DFT results

HfTi3N4 [Pm-3m] by r2SCAN => bulk modulus K 287 GPa
Pd3Pb [Pm-3m] by r2SCAN => bulk modulus K 146 GPa